Within r²SCAN, one extra Ni atom in a BPSG network with three B and two P to every 14 Si (for q = +1, averaged over cells with only the lowest-energy site of each counted) (remark: this method missed its lab check; the glass is a bond-switching model) is found to have a distance from Ni to its nearest atom of 1.91 Å.